Simulation summary

Al(dmap)(CH3)2* → Al(CH3)2* + dmap* on Ni2Al3(10-11) terminated by Al, dmap: 1-dimethylamino-2-propoxide
functional: rev-vdW-DF2
remark: this method puts whole depositions too far uphill
ΔE_rxn (species adsorbed separately): -0.32 eV

Pt (platinum) in Fm-3m, No. 225, ledge along [011] on the (100)-oriented surface, non-reconstructed (7 -1 1) vicinal slab, 1 ML step height, 9.7 Å terrace width
functional: LDA on rescaled PBEsol geometries
remark: such dipoles came out smaller than the few measured ones
electric dipole moment of one repeat length of step (positive for work function change ΔΦ < 0): 0.048 D

Sc-P co-doped m-HfO2 (P21/c), 6.25 cat% Sc and 6.25 cat% P, stress-free, Hf28Sc2P2O64 SQS supercell, one configuration
functional: r²SCAN+rVV10
remark: not checked against measurements
VRH bulk modulus: 193 GPa
Hill-averaged shear modulus: 87 GPa

non-crystalline SnO2, reaction Sn-O + CH3OH → Sn-OCH3 + H-O of one molecule with one Sn-O bond, single site chosen for a low-energy product: bond length 2.09 Å, Sn under attack bound to 6 O, departing O bound to 3 Sn with angles of 106° and 124° to that bond
functional: PBE0-D3(BJ) on r²SCAN+rVV10 geometries
remark: barely checked against measurements; a learned potential made the glass; other bonds change too; probably about 0.2 eV too low, to judge by coupled cluster on molecules; the search is unsure in glasses with a metal; includes the molecule's move from another atom, where it may react more easily; a higher saddle may lie on the way
ETS − E(lowest state of the molecule beside the bond): 1.16 eV

bare MgO(100), C atom (bonded to 3 H and N; one of 8 alike) of intact adsorbed Sn(NMe2)4, coverage 0.71 per nm²
functional: r²SCAN+rVV10
min. C-H bond distance: 1.09 Å
d_max(C–H): 1.10 Å
internuclear distance of the carbon-nitrogen bond: 1.46 Å
height along the surface normal, measured from the adsorbate-free slab's topmost heavy atom: 3.2 Å

amorphous InGaZnO_x (In/Ga/Zn molar ratio 1/1/2), O atom (bonded to 1 In, 1 Ga and 2 Zn; 2.54 Å from the defect) at interstitial H (charge -1; as a hydroxyl; nearest metals Zn at 2.4 Å, In at 2.6 Å, In at 2.7 Å, Ga at 2.9 Å and Zn at 2.9 Å)
functional: r²SCAN
remark: such values missed their lab check; a learned potential made the glass; it may ionize in a larger cell; metals trap two of the electrons, and in HSE06 such forms are almost never as stable as charge +1; includes a lasting rearrangement of the glass
¹⁷O quadrupolar coupling constant C_Q: 2.57 MHz
electric field gradient asymmetry parameter: 0.78

amorphous InGaZnO_x (In/Ga/Zn molar ratio 2/1/2), O atom (bonded to 3 In; 1.47 Å from the defect) at interstitial H (charge +1; as a hydroxyl; nearest metals In at 2.6 Å, In at 2.7 Å, Ga at 2.7 Å, In at 2.8 Å and In at 3.0 Å)
functional: r²SCAN
remark: not checked against measurements; a learned potential made the glass; without the cell's charged background, about 0.2 eV higher per unit of positive charge; with the core hole its sign may differ
ΔEB(O 1s, initial state) with respect to the pristine-film O average: 0.26 eV
defect-induced initial-state shift in the O 1s binding energy of the same atom: 0.58 eV

AlP:Ge (F-43m, [Ge] = 1.5×10²¹ cm⁻³, 6.25% of the P sublattice), periodic charge-neutral doping, pristine r2SCAN lattice constants, SOC not included
functional: TASK on r²SCAN geometries
remark: not checked against measurements; its carriers are neither clearly free nor bound; the valence band edge is ill-defined
Ev(doped) − Ev(undoped) for the lowest sublevel of the split edge: -0.391 eV
spectral weight in the lowest-energy level arising from valence band edge splitting: 36 %
doping-induced shift of the second-lowest sublevel of the split valence band edge: 0.503 eV
VBM spectral weight (second split component from the bottom): 63 %

amorphous InGaZnO_x (In/Ga/Zn molar ratio 1/1/4), H atom (neighbours Zn at 1.64 Å (which has 3 O), Zn at 1.67 Å (4 O); nearest O at 2.63 and 2.77 Å) at interstitial H (charge -1; as H on metal; nearest metals Zn at 1.6 Å, Zn at 1.7 Å, Ga at 3.0 Å, Ga at 3.1 Å and Zn at 3.6 Å)
functional: r²SCAN
remark: such values missed their lab check, which had only other elements; a learned potential made the glass; usually not the lowest form at this charge
²H NMR quadrupolar coupling parameter C_Q: 0.071 MHz
electric field gradient asymmetry parameter: 0.35

reaction OH* → H* + O* on Si-terminated IrSi(011) (axes b < a < c) precovered with 15.3 Si per nm², cell cross-section 1.57 nm^2
functional: harmonic transition-state theory on RPBE//rev-vdW-DF2
remark: the barrier may be too high, as the path starts above the reactants' lowest state; the surface itself rearranges; the layer is metastable
log10 of the rate constant of the forward reaction in s⁻¹ at 200 °C: 1.0
log10 of the rate constant of the forward reaction in s⁻¹ at 300 °C: 2.9
log10 of the rate constant of the forward reaction in s⁻¹ at 400 °C: 4.3

CoAl in Pm-3m, in shear on (123) along [11-1], other stresses relaxed
functional: PBEsol
remark: the same calculation in r2SCAN missed its lab check
ideal shear strength τ_max (first peak of true stress vs. strain): 17.2 GPa

gas-phase dissociative electron attachment e⁻ + La(NH2)(OiPr)2 → La(OiPr)2 + NH2⁻
functional: r²SCAN-D4//ωB97X-D3(BJ)
remark: not checked against measurements
reaction threshold energy from thermochemistry at 0 K: 3.07 eV